Calculated properties

## NaTi2O4 [Pnma]
SevenNet-l3i5 (machine-learned potential) results
formation energy: -2.76 eV per atom

## GeSSe [I212121]
GGA-PBEsol results
formation energy: -0.28 eV per atom

## CsIBr6 [P-1], started as P-1
LAK results
remark: doubtful: it includes the strain energy of another functional's geometry
formation energy: -0.80 eV per atom

## Na2RbAsF6 [Fm-3m]
LAK results
formation energy: -2.42 eV per atom